amorphous Ga-Zn oxide (Ga:Zn = 2:1), O atom (bonded to 2 Ga and 1 Zn; 3.26 Å from the defect) at interstitial H (charge +1; as a hydroxyl; nearest metals Zn at 2.4 Å, Ga at 2.4 Å, Ga at 2.5 Å, Zn at 2.6 Å and Ga at 2.7 Å) by LAK on r2SCAN geometries (remark: such values missed their lab check; a learned potential made the glass) => ¹⁷O QCC (C_Q) 5.59 MHz
a-SiOₓ with x = 1.5 and one extra W atom, net charge +1, Fermi energy at midgap, cell average over ground-state sites by HSE06 on r2SCAN geometries (remark: not checked against measurements; the glass is a bond-switching model) => dissolution energy with respect to a free W atom -2.21 eV
loss of one H atom from adsorbed CH₃CH(CH₃)OH to the Mo(110) surface, leaving CH₃CH(CH₂)OH* and H*, at an iodine precoverage of 5.3 atoms per nm², surface cell area 1.12 nm² by harmonic transition-state theory on rev-vdW-DF2 (remark: this method missed its lab check on clean surfaces' barriers; the barrier may be too high, as the path starts above the reactants' lowest state; may be too fast, as any rise to the separated fragments isn't counted) => log10 of the rate constant of the forward reaction in s⁻¹ at 200 °C 1.6, log10 of the rate constant of the forward reaction in s⁻¹ at 300 °C 3.4, log10 of the rate constant of the forward reaction in s⁻¹ at 400 °C 4.7, log10 of the reactive uptake coefficient at 300 °C, excluding site blocking by the layer -7.8
AlN(10-10), with one OH on each top Al and one H on each top N, etch step *Al + *NH2 + HCl(g) → *Al-Cl + NH3(g) (HCl turning NH2 into NH3; once the site has reacted with 1 HCl), 0.93 nm² cell by HSE06-D3(BJ)//r2SCAN+rVV10 (remark: not checked against measurements; a barrierless path may exist; includes the relief of any strain from the step before; other bonds change too; the path doesn't form the gaseous product; the surface is metastable, as it has a lower form) => transition-state energy relative to the adsorbed products 2.77 eV
non-crystalline In-Ga oxide of metal composition In:Ga = 2:1, O atom (bonded to 4 In; 3.05 Å from the defect) at interstitial H (charge -1; as a hydroxyl; nearest metals In at 2.6 Å, In at 2.6 Å, Ga at 2.8 Å, Ga at 2.9 Å and In at 2.9 Å) by HSE06 on r2SCAN geometries (remark: such values missed their lab check; a learned potential made the glass; it may ionize in a larger cell; metals trap two of the electrons, and in HSE06 such forms are almost never as stable as charge +1; includes a lasting rearrangement of the glass) => ¹⁷O QCC (C_Q) 1.93 MHz
β-silicon nitride, Al_Si-V_N complex, N site in a shell of 3 Si, mean radius 1.73 Å, charge states 0 and -1 with net moments of 0 μB and 1 μB respectively by DD-r2SCAN (remark: from an extrapolated curve; such barriers missed their lab check, and real ones can be far lower) => height of the crossing point above the initial-state minimum in the configuration coordinate diagram, electron capture at q = 0 0.56 eV
α-aluminum oxide [R3̄c], Ge_Al, net magnetization 0 μB (q = +1), 1 μB (q = 0) by HISS (remark: one charge is never the lowest (negative U); this method missed its lab check) => trap level E_t − E_v (1+/0) 6.79 eV, trap depth E_c − E_t (1+/0) 2.65 eV
reaction Hf(MeCp)2* + H* → Hf(MeCp)* + MeCpH* on Si-terminated HfSi(210) (axes b < c < a), MeCpH: 1-methylcyclopentadiene by r2SCAN+rVV10//rev-vdW-DF2 (remark: this method puts whole depositions too far uphill) => reaction energy relative to isolated adsorbed species, without coadsorbate interactions 0.60 eV
monoclinic HfO2 [P21/c], Ba on Hf's site next to interstitial Cu, charge 0, spin 1/2, about C1 symmetry, nucleus: Cu with 4 O at 1.90 to 1.93 Å and 2 Hf at 2.55 to 2.56 Å, part of the defect and with the most spin by HSE06 (remark: transition-metal guests' couplings missed their lab check; much of the isotropic part may be the PAW potential's error; the orbital term is left out, and may be large) => isotropic hyperfine coupling constant a_iso for ⁶³Cu -380 MHz
amorphous In-Zn oxide (In:Zn = 2:1), O atom (neighbours Zn at 1.95 Å (which has 4 O), In at 2.10 Å (5 O), In at 2.16 Å (6 O), In at 2.28 Å (6 O)), defect-free, quenched sample 3 by r²SCAN (remark: not checked against measurements; a learned potential made the glass) => ΔE_B(O 1s, initial state) with respect to the pristine-film O average 0.31 eV
B adsorbed on Cu(110), 1.8 boron atoms per square nanometre, energetically most favourable site by rev-vdW-DF2 (remark: this method missed its lab check on pure metals) => E_ads(B) vs. BH₃(g) − 3/2 H₂(g) (exothermic if < 0) 0.10 eV
gaseous CoCl(CO)2, name: dicarbonylchlorocobalt by binary-encounter-Bethe (BEB) theory on G0W0 levels//ωB97X-D3(BJ) (remark: not checked against measurements) => Maxwellian electron-impact ionization rate coefficient at T_e = 2 eV 3.3e-16 m³/s, Maxwellian electron-impact ionization rate coefficient at T_e = 3 eV 2.5e-15 m³/s, Maxwellian electron-impact ionization rate coefficient at T_e = 5 eV 1.5e-14 m³/s, Maxwellian electron-impact ionization rate coefficient at T_e = 10 eV 7.9e-14 m³/s
the gas-phase dissociative ionization e⁻ + Y(OH)(OEt)2 → Y(OH)(OEt) + OEt⁺ (rearranged) + 2 e⁻ by ωB97M-V//ωB97X-D3(BJ) (remark: not checked against measurements) => thermodynamic energy threshold E_thr at 0 K 11.02 eV
protolytic elimination of CH₄ from Nb(CH₃)₃Cl₂ + CH₃OH to form Nb(CH₃O)(CH₃)₂Cl₂ in the gas phase by ωB97X-D3(BJ) => entropy change of the reaction at 298 K and 1 bar -20.6 J/(mol K), zero-point energy difference (products minus reactants) 2.6 kJ mol⁻¹
the gas-phase silylation Mo((CH3)3CN)2Cl2 + Si2H6 → Mo((CH3)3CN)2(SiH3)Cl + SiH3Cl by ωB97M-V//ωB97X-D3(BJ) (remark: not checked against measurements) => enthalpy of activation at 298 K (singlet pathway, from separated reactants) 114.1 kJ mol⁻¹
GeS₂ in non-crystalline form, one CO2 molecule, at one cell's bottleneck, in a ring of 10 Ge and 10 S atoms, centred 2.76 Å from the nearest atom of the undisturbed glass, closest contact O to S 2.96 Å by r2SCAN on r2SCAN+rVV10 geometries (remark: not checked against measurements; a learned potential made the glass) => permeation energy barrier ΔE_perm (top of the easiest pathway through the glass, with the free gas as zero) 0.20 eV, bottleneck energy of the easiest diffusion path through the glass, relative to the most stable site 0.37 eV
the gas-phase protolysis In(CH3)3 + PH3 → In(CH3)2(PH2) + CH4 by ωB97X-D3(BJ) => In–C bond distance (reacting bond, first reactant) 2.15 Å, Mayer bond order in reactant 1 of the In–C bond involved in the reaction 1.03, Hirshfeld charge of In in the first reactant 0.60 e, reacting H-P bond distance in reactant 2 1.42 Å, Mayer bond order of the reacting H-P bond in the second reactant 0.98
a-InGaZnO (In:Ga:Zn = 2:1:2), O atom (of those within 4 Å) whose 1s level changes most at an O vacancy (charge 0) by r2SCAN with half a core hole (remark: such values missed their lab check; a learned potential made the glass; some sites may ionize in a larger cell; some sites include a lasting rearrangement of the glass) => ΔE_onset (O K-edge XAS, same atom with defect minus without, max over 27 sites) 0.42 eV, O K-edge NEXAFS onset shift scatter (1σ, N = 27 sites) 0.41 eV, averaged shift in the absorption threshold energy of the O K edge relative to the same atom without the defect, 5 sites bonded to 2 In, 1 Ga and 1 Zn -0.34 eV, mean shift of the O K-edge absorption onset for the 3 sites coordinated by 1 In and 2 Ga, relative to the same atom in the defect-free structure -0.26 eV
Si(111), with one OH on each top Si atom, after replacing 0.9 OH per nm² by Cl, removal of one surface atom as SiCl(g), 1.15 nm² cell by rev-vdW-DF2//r2SCAN+rVV10 (remark: not checked against measurements; an upper bound) => minimum removal energy over the sites sampled, any ligands coming from the surface 5.70 eV
O/4H-SiC(112̄0) at 22.4 O per nm², starting from the bare surface, 1.07 nm² surface cell by r2SCAN+rVV10 (remark: a lower structure may exist; a rebuilt layer, which a real surface needn't reach; from a provisional projection) => average ICOHP of the O-Si bonds for added O coordinated to 2 Si -8.66 eV, ICOBI_avg (O–Si) for added O with 2 O–Si bonds 0.74
SiH₃SiH₂ adsorbed on a silicon-terminated Mo₃Si(110) slab precovered with 5.9 iodine atoms per nm², surface cell area 1.35 nm² by r2SCAN+rVV10//rev-vdW-DF2 (remark: the same calculation in rev-vdW-DF2 missed its lab check on clean surfaces) => formation energy referenced to gas-phase SiH₄ and H₂ 0.01 eV
O_i in the interface region of Al₂O₃ on Ga-terminated GaAs(001), 1.4 Å into the amorphous Al2O3 from interface 2, the lower cation-terminated (001) face of GaAs against Al2O3, bonded to 1 Al + 1 O at charge 0, bonded to 1 Al + 1 Ga at charge -2 by r²SCAN (remark: one site in one model; one charge is only metastable; the same calculation in HSE06 missed its lab check) => defect transition level (0/-2) above E_V of GaAs -0.65 eV
hydroxylated wurtzite ZnO(0001), with 5.6 bridging OH per nm², surface Zn atom (bonded to 3 O, and to N of the adsorbate; 1.0 Å below the adsorbate-free surface's top heavy atom) beside intact adsorbed HfCp(NMe2)3, coverage 0.92 per nm² by r2SCAN ΔSCF on r2SCAN+rVV10 geometries (remark: its lab check passed, but had no case like this; the slab has an unscreened polarization field; partly dissociated, with a bond stretched by over 18%; the slab's own field lowers the top's lines by roughly 0.2 eV against the substrate's; a bond of the surface opens) => initial-state contribution to the substrate-referenced zinc 2p3/2 binding-energy shift 0.06 eV
polar orthorhombic (Pca21) HfO2 with Mg on 3.12% of the cation sites and Nb on 6.25% of the cation sites, stress-free, one quasi-random Hf29Nb2MgO64 cell, lowest unconstrained path found for polarization reversal in 32 formula units by LDA (remark: not checked against measurements) => switching barrier E_b 54.0 meV per formula unit
a-InGaZnO (In:Ga:Zn = 2:1:3), O atom (neighbours Zn at 1.94 Å (which has 4 O), Zn at 2.00 Å (4 O), In at 2.14 Å (5 O), Zn at 2.18 Å (4 O); 2.32 Å from the defect) at an O vacancy holding two H (charge 0; as two H on metals; the missing O was bonded to 3 In and 1 Zn; nearest metals In at 2.0 Å, Zn at 2.3 Å, In at 2.5 Å, In at 2.5 Å and Zn at 2.6 Å) by r²SCAN (remark: such values missed their lab check; a learned potential made the glass) => ¹⁷O QCC (C_Q) 2.15 MHz, EFG asymmetry parameter η 0.51
polar orthorhombic (Pca21) HfO2 with Ba on 6.25% of the cation sites and compensating vacancies on 3.12% of the O sites, (111) film at -2% biaxial strain, one quasi-random Hf30Ba2O62 cell, uniform polarization reversal with oxygen crossing the cation planes, through Pbcm by GGA-PBEsol (remark: not checked against measurements) => switching barrier E_b 121.1 meV per formula unit, energy offset of the reversed-polarization state from the starting state, without dopant migration -3.9 meV per formula unit, P_s = ΔP/2 along the c axis 59.4 μC/cm²
the reaction NbF5* + Si* → NbF4* + SiF* on Si-terminated NbSi2(10-12) precovered with 13.7 Si per nm², 1.53 nm² cell by optB88-vdW//rev-vdW-DF2 (remark: the same calculation in rev-vdW-DF2 missed its lab check on clean surfaces' barriers; a ligand has nearly left the adsorbed molecule; the surface itself rearranges; the layer has a lower arrangement that the search missed) => activation barrier from reactants adsorbed at infinite separation 0.55 eV
the gas-phase dissociative electron attachment e⁻ + Ga(OH)(Me-amd)2 → Ga(OH)(Me-amd)⁻ + Me-amd, Me-amd: N,N'-dimethylacetamidinato by PBE0-D3(BJ)//ωB97X-D3(BJ) (remark: not checked against measurements) => thermodynamic energy threshold E_thr at 0 K 2.37 eV
molybdenite (molybdenum disulphide) [P6₃/mmc], Pᵢ by DD-RSH-CAM (remark: a lower state may be missing; this method missed its lab check on levels) => classical nonradiative multiphonon (NMP) barrier for electron capture in charge state 0 3.89 eV
MeOH adsorbed on GaAs(100)-(2×2), ending in As-S pairs, adsorbed as the whole molecule, 0.78 per square nanometre by ωB97M-V//r2SCAN+rVV10 (remark: not checked against measurements) => adsorption energy E_ads (negative = exothermic) -0.58 eV
bixbyite In2O3 [Ia-3], Mo on In's site next to a vacancy of In, on the In site with 6 O neighbours at a mean 2.19 Å and the In site with 6 O neighbours at a mean 2.19 Å, net spin 1 μB at charge +3 and 0 μB at charge +2 by r²SCAN (remark: one charge is never the lowest (negative U); this method missed its lab check) => trap level E_t − E_v (3+/2+) 0.58 eV, trap depth E_c − E_t (3+/2+) 1.09 eV
non-crystalline In-Ga oxide of metal composition In:Ga = 1:2, O atom (bonded to 1 In and 2 Ga; to 2 In and 1 Ga without the defect; 1.63 Å from the defect) at an O vacancy with one H 3.4 Å away (charge +1; as H on metal; the missing O was bonded to 1 In and 3 Ga; the metals nearest to the vacant site are Ga at 1.8 Å, Ga at 2.0 Å, Ga at 2.2 Å, In at 2.7 Å and Ga at 3.3 Å) by r²SCAN (remark: such values missed their lab check; a learned potential made the glass) => ¹⁷O QCC (C_Q) 3.51 MHz, EFG asymmetry parameter η 0.50